{"formula": "F-Si(111) surface with each top Si atom singly terminated", "case": "etch step (*Si)2SiF2 + Br2(g) → (*Si)SiBrF2 + *SiBr (Br2 breaking the Si-Si back bond; once the site has reacted with 1 F2), in-plane cell area of 1.15 nm²", "xc": "r²SCAN+rVV10", "remark": "not checked against measurements; an adsorbed atom starts beneath the surface", "adsorption energy ΔE_ads of the unreacted species (more negative = more strongly bound) [eV]": -0.23}
{"formula": "tetragonal (P42/nmc) HfO2 co-doped with 3.12 at.% Sr and 3.12 at.% W (cation basis)", "case": "relaxed lattice parameters and positions (zero stress), one Hf30SrWO64 SQS, no configurational averaging", "xc": "LDA", "remark": "the same calculation in r2SCAN+rVV10 missed its lab check; the tetragonal cell is distorted, and is tetragonal only on average", "energy difference from the polar Pca2_1 phase, E − E(Pca2_1) [meV per formula unit]": 37.2}
{"formula": "bare tungsten (110) substrate", "case": "band of the C-H stretch of CH bonded to two C and W (the highest in wavenumber of 3 such; 2 modes per cell) at the reacting site after the step aniline → NHPh* + H* (aniline dissociates at a bond to H), simulation cell of 1.1 nm²", "xc": "r²SCAN+rVV10", "remark": "such values missed their lab check in r2SCAN+rVV10; the product may have lower forms", "intensity-weighted band center in the harmonic approximation [cm-1]": 3154, "Morse estimate of the anharmonic vibrational wave number [cm-1]": 3022, "ω_harm (D in place of H) [cm-1]": 2326}
{"formula": "NH2/NH-terminated β-Si3N4(0001) (6.0 and 6.0 nm⁻², respectively)", "case": "reaction N-H* + PO(OMe)3 → N-PO(OMe)2* + MeOH (first ligand exchange), simulation cell of area 1.50 nm²", "xc": "transition-state theory on HSE06-D3(BJ)//r²SCAN+rVV10 with a CCSD(T) cluster correction", "remark": "r2SCAN+rVV10 missed its lab check on barriers", "lg(k/s⁻¹) for passage over the barrier from the adsorbed state at 100 °C": -12.2, "lg(k/s⁻¹) for passage over the barrier from the adsorbed state at 200 °C": -7.1, "lg(k/s⁻¹) for passage over the barrier from the adsorbed state at 300 °C": -3.8, "lg(k/s⁻¹) for passage over the barrier from the adsorbed state at 400 °C": -1.4}
{"formula": "wurtzite beryllium oxide", "case": "F-vacancy pair (F_O–V_O), global-minimum configuration found for each charge state", "xc": "DD-r²SCAN", "remark": "its two charges lie on unlike sites or axes; not checked against measurements", "ε(0/-) − Ev [eV]": 8.84, "pressure coefficient of the (0/-1) transition level relative to the valence band maximum [meV/GPa]": 17, "d[EC − ε(0/-1)]/dP [meV/GPa]": 34}
{"formula": "amorphous indium zinc oxide with an atomic In:Zn ratio of 1:5", "case": "Zn atom (bonded to 4 O; 3.69 Å from the defect) (the lower in coupling of 2 such) at an O vacancy holding one H (charge -1; as H on metal; the missing O was bonded to 2 In and 2 Zn; nearest metals Zn at 1.8 Å, Zn at 2.0 Å, In at 2.3 Å, In at 2.7 Å and Zn at 3.4 Å)", "xc": "LAK on r²SCAN geometries", "remark": "such values missed their lab check; a learned potential made the glass; it may ionize in a larger cell; metals trap two of the electrons, and in HSE06 such forms are almost never as stable as charge +1", "⁶⁷Zn quadrupole coupling C_Q (eQV_zz/h) [MHz]": 15.6}
{"formula": "gas-phase addition of SiH2Cl2 to MoOCl3 to form Mo(SiH2ClO)Cl4", "xc": "CCSD(T)//ωB97X-D3(BJ)", "remark": "not checked against measurements; its basis overbinds saddles with such heavy atoms, so the barrier is probably too low", "298 K activation enthalpy for the doublet channel measured from the separated-reactant asymptote [kJ mol⁻¹]": 63.8}
{"formula": "the aqueous cleavage of the Mo-N bond of MoO2(OH)-NHMoO2OH (a cluster model of the oxidised surface of a nitride of Mo) by HCl", "case": "3 further explicit waters, etchant at 1 mol/L, its parts already together, a path on which the metal first binds the new group", "xc": "ωB97M-V/SMD//B3LYP-D4", "remark": "this method missed its lab check; the metal has fewer neighbors than in many solids, so may react far more easily than its film; the metal may hold too few waters; ωB97M-V's barriers on metals are below measured ones; forms with a further bridge, which can be much lower, were left out", "effective activation Gibbs energy at 25 °C (maximum rise above the lowest preceding minimum, reactants included) [kJ mol⁻¹]": 27.0, "log₁₀(k_TST/s⁻¹) per bond (25 °C, [preassociated etchant] = 1 M)": 8.1}
{"formula": "wurtzite AlN", "sg": "P63mc", "case": "Ir on Al's site, charge -1, spin 3/2, about C3v symmetry, nucleus: Al with 4 N at 1.88 to 1.90 Å, 5.3 Å from the atom with the most spin, mean of 6 alike", "xc": "r²SCAN on HSE06 geometries", "remark": "the isotropic part lacks core polarization", "isotropic hyperfine parameter a for ²⁷Al [MHz]": 1.30, "²⁷Al dipolar hyperfine coupling b (A∥ = a_iso + 2b) [MHz]": 0.17}
{"formula": "clean m-ZrO2(-111)", "case": "N atom (bonded to H and 2 C, and to Zr of the surface) of intact adsorbed HNMe2, at a coverage of 0.75/nm²", "xc": "HSE06 ΔSCF on r²SCAN+rVV10 geometries", "remark": "not checked against measurements", "ΔBE(N 1s) relative to N bonded to H and 2 C in gas-phase HNMe2 [eV]": 0.25}
{"formula": "osmium (Os)", "sg": "P63/mmc, no. 194", "case": "bound vacancy–fluorine pair, F adjacent to 3 Os, relative to the vacancy-free host and F2 gas", "xc": "PBEsol on rescaled r²SCAN geometries", "remark": "not checked against measurements", "solution energy E_sol excluding zero-point energy [eV]": 3.26, "energy of solution corrected for zero-point vibrations using r2SCAN frequencies [eV]": 3.29}
{"formula": "Ru(PF3) on Ru/Si-terminated RuSi(110) (CsCl type) with 14.4 Si/nm² precoverage", "case": "A = 0.97 nm²", "xc": "rev-vdW-DF2", "remark": "this method missed its lab check on clean surfaces; an adsorbed state may be short-lived", "formation energy relative to Ru(s), HF(g), PH3(g) and H2(g) [eV]": -3.56, "change in adsorption energy relative to the clean surface (positive = weaker binding) [eV]": -2.35}
{"formula": "splitting of an adsorbed H2 molecule into 2 H adatoms on I-precovered Mo(110), I coverage 6.2 nm⁻²", "case": "A = 1.12 nm²", "xc": "RPBE//rev-vdW-DF2", "remark": "not checked against measurements", "surface reaction energy ΔE, each adsorbate in its own cell [eV]": -0.99}
{"formula": "zinc-blende SiGe", "sg": "F-43m", "case": "Ta on Si's site, an ordered alloy, charge -1, spin 1, about Td symmetry, nucleus: Si with 4 Ge at 2.39 to 2.40 Å, 7.87 Å from the atom with the most spin, mean of 12 alike", "xc": "DD-PBE0 on HSE06 geometries", "integrated spin magnetization in the atom's Voronoi volume [electrons]": 0.002}
{"formula": "Ge(100)-2×1 surface saturated with H–Ge–Ge–OH dimers, all oriented the same way within a row", "case": "surface Ge atom (bonded to 3 Ge, and to Cl of the adsorbate; 1.7 Å below the adsorbate-free surface's top heavy atom) beside reacted HCl (split into Cl (on Ge) and H2O (with OH from the slab, with no bond to the surface)), at a coverage of 0.78/nm²", "xc": "r²SCAN ΔSCF on r²SCAN+rVV10 geometries", "remark": "a 3p hole stands in for the 3d one; other products may be lower", "Ge 3d5/2 core-level binding energy (CLBE, from the surface's pre-adsorption vacuum level, aligned to one measured peak) [eV]": 34.50, "Ge 3d5/2 CLS relative to the substrate component [eV]": 0.66, "initial-state Ge 3d5/2 chemical shift referenced to the substrate signal [eV]": 0.50, "core-hole screening contribution to the Ge 3d5/2 BE shift relative to the substrate signal [eV]": 0.16}
{"formula": "a-In–Ga–Zn–O with cation ratio In:Ga:Zn = 1:3:6", "case": "Zn atom (bonded to 5 O; to 6 O without the defect; 3.46 Å from the defect) at an O vacancy with one H 2.4 Å away (charge -1; as H on metal; the missing O was bonded to 2 In, 1 Ga and 1 Zn; the metals nearest to the vacant site are In at 1.7 Å, Ga at 1.9 Å, Zn at 2.3 Å, In at 2.6 Å and Zn at 3.4 Å)", "xc": "r²SCAN", "remark": "not checked against measurements; a learned potential made the glass; it may ionize in a larger cell; metals trap two of the electrons, and in HSE06 such forms are almost never as stable as charge +1; without the cell's charged background, about 0.2 eV higher per unit of positive charge; with the core hole its sign may differ", "initial-state chemical shift of the Zn 1s binding energy from its mean in the defect-free film [eV]": -0.08, "initial-state ΔBE(Zn 1s) vs. the same atom without the defect [eV]": 0.13}
{"formula": "4H-silicon carbide", "sg": "P63mc, no. 186", "case": "B-vacancy pair (B_C–V_C), C_k–C_k site pair, M(q = 0) = 1 μ_B, M(q = -1) = 0 μ_B", "xc": "HISS", "configuration coordinate displacement ΔQ for the 0/-1 transition [amu^½ Å]": 1.95, "largest single-atom relaxation between charge states 0 and -1 [Å]": 0.17}
{"formula": "glassy GeO2", "case": "one N2 molecule, most favorable site in one cell, center to nearest glass atom 3.13 Å before insertion, shortest contact after insertion 3.08 Å for N–O", "xc": "PBE0-D3(BJ) on r²SCAN+rVV10 geometries", "remark": "not checked against measurements; a learned potential made the glass", "solution energy E_sol (gas-phase reference, negative = bound) [eV]": -0.26}
{"formula": "trivalent silicon defect bonded to three oxygen atoms near the SiO2/Si(001) interface in model 2", "case": "2.6 Å into the amorphous SiO2 from interface 1, total charge 0, reaction: Si• + H2S → Si-SH + H", "xc": "r²SCAN", "remark": "one path at one site in one model; the bonds that change differ from those named; the released atom ends up bonded, not free; not checked against measurements", "Ea,rev [eV]": 1.18}
{"formula": "amorphous indium gallium oxide with an atomic In:Ga ratio of 1:5", "case": "O atom (bonded to 3 Ga; 2.92 Å from the defect) at interstitial H (charge -1; as H on metal; nearest metals Ga at 1.5 Å, Ga at 2.7 Å, Ga at 2.9 Å, In at 3.2 Å and Ga at 3.3 Å)", "xc": "r²SCAN", "remark": "not checked against measurements; a learned potential made the glass; usually not the lowest form at this charge; includes a lasting rearrangement of the glass; without the cell's charged background, about 0.2 eV higher per unit of positive charge; with the core hole its sign may differ", "initial-state chemical shift of the O 1s binding energy from its mean in the defect-free film [eV]": 0.22, "initial-state ΔBE(O 1s) vs. the same atom without the defect [eV]": 0.19}
{"formula": "charge-compensated Mg-doped tetragonal Hf0.75Zr0.25O2 (P42/nmc) with Mg on 3.12% of cation sites and vacancies on 1.56% of O sites", "case": "relaxed lattice parameters and positions (zero stress), one Hf23Zr8MgO63 SQS, no configurational averaging", "xc": "GGA-PBEsol", "remark": "the same calculation in r2SCAN+rVV10 missed its lab check", "energy difference from the polar Pca2_1 phase, E − E(Pca2_1) [meV per formula unit]": 44.6}
{"formula": "SiH3N(CH3)2 adsorbed on the N(CH3)2-precovered, Si-terminated C54-TiSi2(111) surface (3.7 N(CH3)2/nm²)", "case": "A = 1.36 nm²", "xc": "rev-vdW-DF2", "remark": "an adsorbed state may be short-lived; it may split as it lands", "q_Bader(ads) [e]": -0.01, "ΔΦ (after minus before adsorption) [eV]": 0.14, "highest-frequency harmonic mode of the adsorbate [cm-1]": 2997}
{"formula": "MgZnO2 (Pmc2₁) with 12.5% Ge substitution for Zn (2.6×10²¹ cm⁻³)", "case": "ordered alloy, neutral dopant supercell, cell not relaxed after doping (undoped r2SCAN lattice), m site, no spin-orbit", "xc": "LAK on r²SCAN geometries", "remark": "not checked against measurements; the host is distorted throughout the cell; another form is close in energy, and other methods may prefer it", "computed mean energy of the lowest impurity band in the gap above the valence band edge [eV]": 0.22, "computed lowest in-gap impurity band, lower edge relative to the valence band maximum [eV]": 0.08, "computed top of the lowest impurity band in the gap above the valence band edge [eV]": 0.30, "filling of the first impurity band in the gap [%]": 100, "germanium share of the lowest impurity-derived band in the band gap [%]": 7, "fraction on the neighbours of Ge of the lowest impurity band in the gap [%]": 22}
{"formula": "the reaction HI* → H* + I* on Al-terminated Al3Ti(110) precovered with 6.4 I per nm²", "case": "1.4 nm² cell", "xc": "harmonic transition-state theory on rev-vdW-DF2", "remark": "this method missed its lab check on clean surfaces' barriers; the layer has a lower arrangement that the search missed; may be too fast, as any rise to the separated fragments isn't counted", "log10 of the forward rate constant in s⁻¹ at 200 °C": 5.9, "log10 of the forward rate constant in s⁻¹ at 300 °C": 7.0, "log10 of the forward rate constant in s⁻¹ at 400 °C": 7.8, "log10 γ (reaction probability per gas-phase collision with the surface, no blocking by the layer, 300 °C)": -5.5}
{"formula": "α-cristobalite SiO2(101) with a single-silanol density of 4.9 nm⁻²", "case": "band of the rock of CH3 bonded to Si (mixed with the antisymmetric Si-C stretch of CH3 bonded to Si; the 2nd highest in wavenumber of 3 such; 2 modes per cell) at the reacting site before the step O-SiMe3* + Sn(NMe2)4 → O-Sn(NMe2)3* + SiMe3(NMe2) (earlier: SiMe3(NMe2) binds at O-H and loses NMe2 as HNMe2), simulation cell of 1.6 nm²", "xc": "GGA-PBEsol", "remark": "such values missed their lab check in r2SCAN+rVV10", "intensity-weighted band center in the harmonic approximation [cm-1]": 740}
{"formula": "chlorine substituting for oxygen in amorphous indium gallium zinc oxide (In:Ga:Zn = 3:1:1)", "case": "In–O bond distances of 2.06, 2.06 and 2.17 Å at this oxygen site before the defect is introduced", "xc": "HISS", "remark": "a learned potential made the glass; not checked against measurements; one site in one model", "Fermi level, counted upwards from the conduction band minimum, at which the ion takes two electrons and parts into a neutral O vacancy and a distant ion (charge +1) [eV]": 0.27}
{"formula": "SiCl4 adsorbed on Si-terminated NbSi2(10-12) precovered with 9.1 Cl per nm²", "case": "A = 1.53 nm²", "xc": "RPBE//rev-vdW-DF2", "remark": "the same calculation in rev-vdW-DF2 missed its lab check on clean surfaces; the surface itself rearranges; the layer rearranges into a lower form than its reference; the layer has a lower arrangement that the search missed; the search may have missed a lower arrangement of the layer; may include a further rebuilding of the surface", "adsorption energy E_ads (negative = bound) [eV]": 0.20, "change in adsorption energy relative to the clean surface (positive = weaker binding) [eV]": -0.02}
{"formula": "zinc-blende CdTe", "sg": "F-43m", "case": "Ta on Cd's site, net spin 1 μB at charge +2 and 2 μB at charge +1", "xc": "HISS + one-dimensional multiphonon theory with HSE06 coupling", "remark": "other routes probably dominate; such values missed their lab check badly, and real capture can be far faster", "direct multiphonon hole capture cross-section at 300 K, charge state +1 [cm²]": 3.5e-22}
{"formula": "the gas-phase ligand exchange RhHF5 + AlH3 → RhH2F4 + AlH2F", "xc": "ωB97X-D3(BJ)", "newly formed Al–F bond distance in product 2 [Å]": 1.66, "Mayer bond order of the new Al-F bond in the second product": 1.08, "net charge on Al in the second product from Hirshfeld population analysis [e]": 0.61}
{"formula": "interstitial W in amorphous HfO2", "case": "charge state +4, EF at midgap, averaged over the lowest-energy site of each cell", "xc": "PBEsol on r²SCAN geometries", "remark": "not checked against measurements; a learned potential made the glass; this method may prefer other sites", "dissolution energy relative to bulk W [eV]": 1.47, "solution energy with a gas-phase W atom as reference [eV]": -7.67}
{"formula": "alpha-alumina", "case": "Zn-vacancy pair (Zn_Al–V_O), charge 0, spin 1/2, about C1 symmetry, nucleus: O with 4 Al at 1.85 to 2.01 Å, 4.01 Å from the atom with the most spin", "xc": "r²SCAN on HSE06 geometries", "quadrupolar coupling constant χ of oxygen-17 [MHz]": 2.85, "integrated spin magnetization in the atom's Voronoi volume [electrons]": 0.031}
{"formula": "reaction of HF with Cd(OH)(H2O)2–SeH (model compound for CdSe) that cleaves the Cd–Se linkage in aqueous solution", "case": "3 added explicit waters, c(etchant) = 1 mol/L, direct no-adduct path instead of the lowest path located", "xc": "LC-ωPBE-D3(BJ)/SMD//B3LYP-D4", "remark": "this method missed its lab check; the metal has fewer neighbors than in many solids, so may react far more easily than its film; the metal may hold too few waters; ωB97M-V's barriers on metals are below measured ones", "effective activation Gibbs energy at 25 °C (maximum rise above the lowest preceding minimum, reactants included) [kJ mol⁻¹]": 65.7}